We ran r2SCAN on CrNi3Sb4 [P-3m1] and found that its ε″ (interband, 3 eV) is 14 and its ε″ (interband, 5 eV) is 8.4.